Formula	Symmetry	System	Functional	Strain-induced change in total energy [meV atom⁻¹]	Uniaxial stress (tension positive) [GPa]
Ni2AsBr	P-4m2	+1.2% uniaxial strain along [100]	WC	0.478	0.795